amorphous 1:3:2 indium-gallium-zinc oxide, Ga atom (bonded to 6 O; to 4 O without the defect; 3.89 Å from the defect) at an O vacancy (charge +2; the missing O was bonded to 1 In, 1 Ga and 1 Zn; nearest metals In at 2.2 Å, Ga at 2.5 Å, Zn at 2.7 Å, Zn at 3.0 Å and Ga at 3.8 Å)
functional: r2SCAN
remark: such values missed their lab check; a learned potential made the glass; includes a lasting rearrangement of the glass
⁷¹Ga quadrupolar coupling constant C_Q: 14.7 MHz
EFG asymmetry parameter η: 0.55

gas-phase dissociative electron attachment e⁻ + InMe(tBu) → In(tBu)⁻ + CH3
functional: CCSD(T)//ωB97X-D3(BJ)
remark: not checked against measurements
thermodynamic threshold (T = 0 K): 0.81 eV

the reaction BH3* → BH2* + H* on Mo(110) precovered with 1.7 (CH3)3CN per nm², 1.75 nm² cell
functional: harmonic transition-state theory on r²SCAN+rVV10//rev-vdW-DF2
remark: the same calculation in rev-vdW-DF2 missed its lab check on clean surfaces' barriers; any barrier to entering the layer is left out
log10 of the reactive uptake coefficient at 300 °C, excluding site blocking by the layer: 0.0

ZrO$_{2}$ (polar orthorhombic Pca2₁) doped with Al on 6.25% of the cation sublattice and charge-balanced by vacancies on 1.56% of O sites, (111) film at 0% biaxial strain, one quasi-random Zr30Al2O63 cell
functional: PBEsol
remark: not checked against measurements
lattice constant a: 5.246 Å
b-axis lattice constant: 5.034 Å
c-axis lattice parameter: 5.047 Å

Mo(C6H6) adsorbed on Si-terminated Mo3Si(110)
functional: rev-vdW-DF2
minimum bond length from adsorbed-species molybdenum to surface silicon: 2.59 Å
minimum Mo(ads)-Mo(surf) bond distance: 2.63 Å
maximum Mo–C bond distance in the adsorbate: 2.37 Å
longest carbon-carbon bond length in the adsorbate: 1.43 Å

hydroxylated m-ZrO$_{2}$(-111) with 4.5 bridging OH/nm², reaction O-H* + Ru(EtCp)2 → O-Ru(EtCp)* + EtCpH (Ru(EtCp)2 = bis(ethylcyclopentadienyl)ruthenium) at a full inhibitor layer of 3-hexyne (bound by hexyne + H* → C6H11*; 3.0 per nm²), less one molecule per cell,, 1.33 nm² cell, gas at 10 Pa
functional: transition-state theory on ωB97M-V//r²SCAN+rVV10
remark: not checked against measurements; the reference layer relaxed to a lower form; with estimated vibrations
Arrhenius activation energy at 250 °C, relative to the adsorbed state: 2.20 eV
log k (base 10, k in s⁻¹) for the surface reaction from the adsorbed state at 250 °C: -8.7
decadic logarithm of the reverse reaction rate constant, k in s⁻¹, at 250 °C: 12.0
E$_{a}$ for desorption of the gaseous product (Arrhenius, 250 °C): 1.17 eV
log10(k$_{des}$/s⁻¹) of the gaseous product at 250 °C: 8.6
log10 γ (γ = reaction probability per collision) at 250 °C: -22.1

gas-phase dissociative ionization e⁻ + Ir(NMe2)3 → Ir(NMe2)2 + NMe2⁺ + 2 e⁻
functional: B2GP-PLYP-D3(BJ)//ωB97X-D3(BJ)
remark: not checked against measurements; a ground state's spin is unsure; the ion is taken intact, though it has a lower isomer
thermodynamic threshold (T = 0 K): 11.96 eV

PbS in Fm-3m, cleavage on the (100) plane, cut between atomic planes 2.99 Å apart, with Pb and S outermost on both sides
functional: r2SCAN
remark: on a k-mesh that may miss the band edges
computed band-gap energy at an unrelaxed cleavage opening of 0.15 Å: 0.96 eV
computed band-gap energy at an unrelaxed cleavage opening of 0.3 Å: 0.97 eV
computed band-gap energy at an unrelaxed cleavage opening of 0.45 Å: 0.98 eV
computed band-gap energy at an unrelaxed cleavage opening of 0.6 Å: 1.00 eV
computed band-gap energy at an unrelaxed cleavage opening of 0.8 Å: 1.03 eV
computed band-gap energy at an unrelaxed cleavage opening of 1.05 Å: 1.07 eV

amorphous In-Ga-O with In:Ga = 1:5, Ga atom (bonded to 4 O at 1.81 to 1.86 Å), defect-free, quenched sample 1
functional: HSE06 on r²SCAN geometries
remark: such values missed their lab check; a learned potential made the glass
⁷¹Ga quadrupolar coupling constant C_Q: -20.4 MHz

alpha-Al$_{2}$O$_{3}$ in R-3c, no. 167, carbon–hydrogen defect pair ($\mathrm{C_{O}}$–$\mathrm{H_{i}}$), charge 0, spin 1/2, about C1 symmetry, nucleus: O with 4 Al at 1.86 to 1.99 Å, 2.81 Å from the atom with the most spin
functional: HSE06
PAW-sphere p spin population of the atom: 0.026 electrons

adsorbed CH$_{3}$C on the Si-terminated (112) surface of tetragonal MoSi$_{2}$, 1.24 nm² cell
functional: RPBE//rev-vdW-DF2
remark: not checked against measurements
E$_{form}$ per adsorbate (mean, 0.8 nm⁻², reference states CH$_{4}$(g), H$_{2}$(g)): 2.04 eV
E$_{form}$ per adsorbate (mean, 2.4 nm⁻², reference states CH$_{4}$(g), H$_{2}$(g)): 2.02 eV
E$_{form}$ per adsorbate (mean, 9.7 nm⁻², reference states CH$_{4}$(g), H$_{2}$(g)): 3.22 eV

clean tungsten (110) surface, reaction Hf(NEtMe)4 → C12H31HfN4* + H* (by C-H scission; Hf(NEtMe)4 = tetrakis(ethylmethylamido)hafnium) at a full inhibitor layer of butanethiol (bound by BuSH → C4H9* + S* + ½ H2; 2.7 per nm²), 1.48 nm² cell, gas at 10 Pa
functional: transition-state theory on r²SCAN+rVV10
remark: not checked against measurements; a product has no bond to the surface, and might desorb; assumes that the H is carried off; the inhibitors move aside, over an unknown barrier; with estimated vibrations
log10 of the net turnover frequency in s⁻¹ at 150 °C, neglecting competing reactions: -6.5
log10 of the net turnover frequency in s⁻¹ at 250 °C, neglecting competing reactions: -6.7
log10 of the net turnover frequency in s⁻¹ at 350 °C, neglecting competing reactions: -6.7